First-principles data

Within DFT (r2SCAN), Na2SrZrF8 [I-4] is found to have an energy spacing of the two uppermost valence bands of 0.00 eV.